First-principles data

orthorhombic RbKSe (Pnma, #62) by r²SCAN+rVV10 => theoretical density 3.21 g/cm³, E_hull (compound itself excluded from the hull) -23 meV per atom, cohesive energy E_c 2.79 eV/atom